## wurtzite Al0.75Sc0.25N co-doped with Ca (2.08% of cation sites) and Zr (2.08% of cation sites), stress-free, one quasi-random Al34Sc12ZrCaN48 cell, single domain
hybrid DFT (HSE06) results
remark: not checked against measurements
piezoelectric coefficient e33: 2.24 C/m2
piezoelectric coefficient e31: -0.69 C/m2
piezoelectric coefficient e15: -0.29 C/m2
e31,eff of a substrate-clamped thin film: -1.89 C/m2

## wurtzite GaN with Lu on 16.7% of the cation sites, (0001) film at +2% biaxial strain, one quasi-random Ga40Lu8N48 cell, single domain
DFT (r2SCAN) results
remark: not checked against measurements
piezoelectric coefficient e33: 1.63 C/m2
piezoelectric coefficient e31: -0.36 C/m2
piezoelectric coefficient e15: -0.16 C/m2
e31,eff of a substrate-clamped thin film: -1.01 C/m2

## wurtzite GaN co-doped with Zn (4.17% of cation sites) and Hf (4.17% of cation sites), stress-free, one quasi-random Ga44Zn2Hf2N48 cell, single domain
hybrid DFT (HSE06) results
remark: not checked against measurements
piezoelectric coefficient e33: 0.87 C/m2
piezoelectric coefficient e31: -0.42 C/m2
piezoelectric coefficient e15: -0.29 C/m2
e31,eff of a substrate-clamped thin film: -0.67 C/m2

## wurtzite-structure AlN with 33.3% of its cation sites occupied by In, (0001) film at +2% biaxial strain, one quasi-random Al32In16N48 cell, single domain
DFT (LDA) results
remark: not checked against measurements
piezoelectric coefficient e33: 1.72 C/m2
piezoelectric coefficient e31: -0.52 C/m2
piezoelectric coefficient e15: -0.30 C/m2
e31,eff of a substrate-clamped thin film: -1.13 C/m2

## wurtzite GaN co-doped with Ca (8.33% of cation sites) and Si (8.33% of cation sites), (0001) film at +2% biaxial strain, one quasi-random Ga40Ca4Si4N48 cell, single domain
DFT (r2SCAN) results
remark: not checked against measurements
piezoelectric coefficient e33: 1.06 C/m2
piezoelectric coefficient e31: -0.19 C/m2
piezoelectric coefficient e15: -0.17 C/m2
e31,eff of a substrate-clamped thin film: -0.52 C/m2

## polar orthorhombic (Pca21) Hf0.5Zr0.5O2 with Mg on 3.12% of the cation sites and compensating vacancies on 1.56% of the O sites, (111) film at -1% biaxial strain, one quasi-random Zr16Hf15MgO63 cell, single domain, axis 1 the long one and 3 along the polarization as counted from fluorite
DFT (r2SCAN) results
remark: not checked against measurements
piezoelectric coefficient e33: -1.36 C/m2
piezoelectric coefficient e31: -1.47 C/m2
piezoelectric coefficient e32: -1.58 C/m2
piezoelectric coefficient e15: -0.24 C/m2
piezoelectric coefficient e24: 0.68 C/m2

## Al–Sc co-doped polar o-phase ZrO2 (Pca2_1) with Al on 3.12% and Sc on 3.12% of cation sites, compensated by vacancies on 1.56% of O sites, stress-free, one quasi-random Zr30AlScO63 cell, single domain, axis 1 the long one and 3 along the polarization as counted from fluorite
DFT (PBEsol) results
remark: not checked against measurements
piezoelectric coefficient e33: -1.52 C/m2
piezoelectric coefficient e31: -1.55 C/m2
piezoelectric coefficient e32: -1.67 C/m2
piezoelectric coefficient e15: -0.34 C/m2
piezoelectric coefficient e24: 0.78 C/m2

## polar orthorhombic (Pca21) HfO2 with Lu on 3.12% of the cation sites and Nb on 3.12% of the cation sites, stress-free, one quasi-random Hf30LuNbO64 cell, single domain, axis 1 the long one and 3 along the polarization as counted from fluorite
DFT (PBEsol) results
remark: not checked against measurements
piezoelectric coefficient e33: -1.33 C/m2
piezoelectric coefficient e31: -1.63 C/m2
piezoelectric coefficient e32: -1.43 C/m2
piezoelectric coefficient e15: -0.24 C/m2
piezoelectric coefficient e24: 0.70 C/m2

## wurtzite GaN co-doped with Ca (12.5% of cation sites) and Zr (12.5% of cation sites), stress-free, one quasi-random Ga36Ca6Zr6N48 cell, single domain
DFT (PBEsol) results
remark: not checked against measurements
piezoelectric coefficient e33: 1.42 C/m2
piezoelectric coefficient e31: -0.49 C/m2
piezoelectric coefficient e15: -0.27 C/m2
e31,eff of a substrate-clamped thin film: -1.14 C/m2

## wurtzite GaN co-doped with Mg (8.33% of cation sites) and Zr (8.33% of cation sites), (0001) film at 0% biaxial strain, one quasi-random Ga40Mg4Zr4N48 cell, single domain
DFT (PBEsol) results
remark: not checked against measurements
piezoelectric coefficient e33: 1.24 C/m2
piezoelectric coefficient e31: -0.49 C/m2
piezoelectric coefficient e15: -0.30 C/m2
e31,eff of a substrate-clamped thin film: -0.91 C/m2

## zirconium-doped wurtzite AlN (6.25% of the cation sites) with 2.08% compensating cation vacancies, (0001) film at +3% biaxial strain, one quasi-random Al44Zr3N48 cell, single domain
DFT (r2SCAN) results
remark: not checked against measurements
piezoelectric coefficient e33: 2.68 C/m2
piezoelectric coefficient e31: -0.43 C/m2
piezoelectric coefficient e15: -0.07 C/m2
e31,eff of a substrate-clamped thin film: -1.65 C/m2

## wurtzite AlN co-doped with Mg (8.33% of cation sites) and Sn (8.33% of cation sites), stress-free, one quasi-random Al40Mg4Sn4N48 cell, single domain
DFT (r2SCAN) results
remark: not checked against measurements
piezoelectric coefficient e33: 1.59 C/m2
piezoelectric coefficient e31: -0.62 C/m2
piezoelectric coefficient e15: -0.34 C/m2
e31,eff of a substrate-clamped thin film: -1.11 C/m2

## Ge-doped polar orthorhombic Hf0.5Zr0.5O2 (Pca2₁) with Ge on 6.25% of cation sites, (001) film at -1% biaxial strain, one quasi-random Hf15Zr15Ge2O64 cell, single domain, axis 1 the long one and 3 along the polarization as counted from fluorite
r2SCAN+rVV10 results
remark: not checked against measurements
piezoelectric coefficient e33: -1.47 C/m2
piezoelectric coefficient e31: -1.95 C/m2
piezoelectric coefficient e32: -1.86 C/m2
piezoelectric coefficient e15: -0.30 C/m2
piezoelectric coefficient e24: 0.81 C/m2

## wurtzite-structure AlN with 25% of its cation sites occupied by Dy, stress-free, one quasi-random Al36Dy12N48 cell, single domain
DFT (PBEsol) results
remark: not checked against measurements
piezoelectric coefficient e33: 1.95 C/m2
piezoelectric coefficient e31: -0.75 C/m2
piezoelectric coefficient e15: -0.41 C/m2
e31,eff of a substrate-clamped thin film: -1.68 C/m2

## polar Pca2₁ ZrO2 with cation-site Ga and anion-site F fractions of 12.5% and 6.25% respectively, stress-free, one quasi-random Zr28Ga4O60F4 cell, single domain, axis 1 the long one and 3 along the polarization as counted from fluorite
DFT (LDA) results
remark: not checked against measurements; functionals disagree widely
piezoelectric coefficient e33: -1.76 C/m2

## Ge-doped polar orthorhombic Hf0.5Zr0.5O2 (Pca2₁) with Ge on 9.38% of cation sites, stress-free, one quasi-random Zr15Hf14Ge3O64 cell, single domain, axis 1 the long one and 3 along the polarization as counted from fluorite
DFT (PBEsol) results
remark: not checked against measurements
piezoelectric coefficient e33: -1.76 C/m2
piezoelectric coefficient e31: -2.45 C/m2
piezoelectric coefficient e32: -1.73 C/m2
piezoelectric coefficient e15: -0.47 C/m2
piezoelectric coefficient e24: 1.03 C/m2

## polar orthorhombic (Pca21) Hf0.5Zr0.5O2 with Gd on 6.25% of the cation sites and compensating vacancies on 1.56% of the O sites, (111) film at -1% biaxial strain, one quasi-random Hf15Zr15Gd2O63 cell, single domain, axis 1 the long one and 3 along the polarization as counted from fluorite
DFT (LDA) results
remark: not checked against measurements
piezoelectric coefficient e33: -1.76 C/m2
piezoelectric coefficient e31: -0.78 C/m2
piezoelectric coefficient e32: -1.54 C/m2
piezoelectric coefficient e15: -0.07 C/m2
piezoelectric coefficient e24: 0.76 C/m2

## wurtzite GaN with Be on 18.8% of the cation sites and compensating vacancies on 6.25% of the N sites, stress-free, one quasi-random Ga39Be9N45 cell, single domain
DFT (r2SCAN) results
remark: not checked against measurements
piezoelectric coefficient e33: 0.71 C/m2
piezoelectric coefficient e31: -0.42 C/m2
piezoelectric coefficient e15: -0.23 C/m2
e31,eff of a substrate-clamped thin film: -0.61 C/m2

## polar orthorhombic (Pca21) HfO2 with Ba on 6.25% of the cation sites and compensating vacancies on 3.12% of the O sites, stress-free, one quasi-random Hf30Ba2O62 cell, single domain, axis 1 the long one and 3 along the polarization as counted from fluorite
hybrid DFT (HSE06) results
remark: not checked against measurements
piezoelectric coefficient e33: -1.40 C/m2
piezoelectric coefficient e31: -1.94 C/m2
piezoelectric coefficient e32: -1.86 C/m2
piezoelectric coefficient e15: -0.53 C/m2
piezoelectric coefficient e24: 0.31 C/m2

## wurtzite AlN with La on 16.7% of the cation sites, (0001) film at +1% biaxial strain, one quasi-random Al40La8N48 cell, single domain
DFT (LDA) results
remark: not checked against measurements
piezoelectric coefficient e33: 1.55 C/m2
piezoelectric coefficient e31: -0.62 C/m2
piezoelectric coefficient e15: -0.56 C/m2
e31,eff of a substrate-clamped thin film: -1.20 C/m2

## polar orthorhombic (Pca21) ZrO2 with Sr on 3.12% of the cation sites and compensating vacancies on 1.56% of the O sites, (111) film at +3% biaxial strain, one quasi-random Zr31SrO63 cell, single domain, axis 1 the long one and 3 along the polarization as counted from fluorite
r2SCAN+rVV10 results
remark: not checked against measurements
piezoelectric coefficient e33: -1.53 C/m2
piezoelectric coefficient e31: -2.24 C/m2
piezoelectric coefficient e32: -2.85 C/m2
piezoelectric coefficient e15: -0.22 C/m2
piezoelectric coefficient e24: 1.01 C/m2

## wurtzite-structure AlN with 4.17% of its cation sites occupied by B, (0001) film at -2% biaxial strain, one quasi-random Al46B2N48 cell, single domain
DFT (LDA) results
remark: not checked against measurements
piezoelectric coefficient e33: 1.25 C/m2
piezoelectric coefficient e31: -0.76 C/m2
piezoelectric coefficient e15: -0.49 C/m2
e31,eff of a substrate-clamped thin film: -1.09 C/m2

## germanium-doped wurtzite ZnO (4.17% of the cation sites) with 4.17% compensating cation vacancies, stress-free, one quasi-random Zn44Ge2O48 cell, single domain
DFT (PBEsol) results
remark: not checked against measurements; the gap is narrow, which makes responses unsure
piezoelectric coefficient e33: 1.21 C/m2
piezoelectric coefficient e31: -0.64 C/m2
piezoelectric coefficient e15: -0.46 C/m2
e31,eff of a substrate-clamped thin film: -1.23 C/m2

## polar orthorhombic (Pca21) ZrO2 with Al on 6.25% of the cation sites and compensating vacancies on 1.56% of the O sites, (001) film at -1% biaxial strain, one quasi-random Zr30Al2O63 cell, single domain, axis 1 the long one and 3 along the polarization as counted from fluorite
DFT (r2SCAN) results
remark: not checked against measurements
piezoelectric coefficient e33: -0.93 C/m2
piezoelectric coefficient e31: -1.12 C/m2
piezoelectric coefficient e32: -2.13 C/m2
piezoelectric coefficient e15: -0.15 C/m2
piezoelectric coefficient e24: 1.13 C/m2